{"formula": "LuF3", "sg": "#221", "case": "neutral interstitial hydrogen, 32 atoms per supercell", "xc": "r2SCAN", "remark": "doubtful", "maximum local spin moment [μ_B]": 0.903}
{"formula": "CuAuO2(10-10)", "sg": "#194", "case": "7.7 Å slab", "xc": "HISS", "maximum local spin moment [μ_B]": 0.521}
{"formula": "CrBr2", "sg": "P42/mnm", "case": "(001) surface, 7.5 Å film", "xc": "r2SCAN", "maximum local spin moment [μ_B]": 3.937}
{"formula": "RaCrS2", "sg": "#129", "xc": "HSE06", "maximum local spin moment [μ_B]": 3.440}
{"formula": "Pb3TiO5", "sg": "#4", "case": "aluminum-for-lead substitution (site 2 of 3), sublattice concentration 1/12", "xc": "PBEsol", "remark": "doubtful: the result may have an error that comes from the set-up or the analysis", "maximum local spin moment [μ_B]": 0.093}
{"formula": "NbCr2Se6", "sg": "C2/m", "xc": "HSE06", "maximum local spin moment [μ_B]": 3.035}
{"formula": "Mg2MnCl6", "case": "two-dimensional crystal", "xc": "TASK", "maximum local spin moment [μ_B]": 4.630}
{"formula": "In2Al4P5Sb", "sg": "P3m1", "case": "neutral Cu interstitial, 36-atom cell", "xc": "SCAN+rVV10", "maximum local spin moment [μ_B]": 0.100}
{"formula": "Mn2GeI6", "sg": "#162", "case": "two-dimensional crystal, thickness 1 layer", "xc": "r2SCAN", "remark": "not the ground state", "maximum local spin moment [μ_B]": 4.633}
{"formula": "Ba2CuGe2O7(100)", "sg": "#113", "case": "8.5 Å slab", "xc": "r2SCAN+rVV10", "maximum local spin moment [μ_B]": 0.574}
{"formula": "VOF2", "sg": "Imm2", "case": "sheet, 3 layers", "xc": "r2SCAN", "maximum local spin moment [μ_B]": 1.066}
{"formula": "ZnSiO3", "sg": "#72", "case": "molybdenum-for-silicon substitution, sublattice concentration 1/8", "xc": "r2SCAN", "remark": "doubtful", "maximum local spin moment [μ_B]": 1.037}
{"formula": "Ta2VO6", "sg": "P-31m", "xc": "r2SCAN", "maximum local spin moment [μ_B]": 2.574}
{"formula": "FrVTe2", "sg": "#15", "xc": "r2SCAN+D3(BJ)", "maximum local spin moment [μ_B]": 2.097}
{"formula": "BaCrP2O7", "sg": "#2", "xc": "N12", "maximum local spin moment [μ_B]": 3.635}
{"formula": "S4O15I2", "sg": "P1", "case": "Se substituting for I (site 1 of 2), 16.7% Se", "xc": "HSE06+D3(BJ)", "remark": "doubtful: differences from other cells or methods may come from unequal k-meshes, smearings or other settings", "maximum local spin moment [μ_B]": 0.273}
{"formula": "AgFeS2", "sg": "I-42d", "xc": "r2SCAN+rVV10", "maximum local spin moment [μ_B]": 3.450}
{"formula": "tetragonal Sr2CoWO6(100)", "case": "5.5 Å slab", "xc": "r2SCAN+rVV10", "remark": "not the ground state", "maximum local spin moment [μ_B]": 2.376}
{"formula": "BiRuF6", "sg": "#148", "xc": "LDA", "maximum local spin moment [μ_B]": 0.789}
{"formula": "YNiO3(001)", "sg": "#62", "case": "7.7 Å slab", "xc": "r2SCAN+rVV10", "maximum local spin moment [μ_B]": 1.024}
{"formula": "V2AgO6(100)", "sg": "#2", "case": "3.5 Å slab", "xc": "PBEsol", "remark": "doubtful", "maximum local spin moment [μ_B]": 0.208}
{"formula": "MnRhCl6", "sg": "#5", "case": "two-dimensional crystal, thickness of 2 layers", "xc": "HSE06", "maximum local spin moment [μ_B]": 3.754}
{"formula": "Cu2CoBr4(101)", "sg": "#121", "case": "14.8 Å slab", "xc": "HISS", "maximum local spin moment [μ_B]": 2.699}
{"formula": "orthorhombic YFeO3", "sg": "Pnma", "xc": "r2SCAN", "maximum local spin moment [μ_B]": 4.072}